compound, symmetry, case, functional, remark, ionisation energy [eV]
BiSbTe3, R3m, "sheet, 2 layers", PBE0@PBE, doubtful, 5.1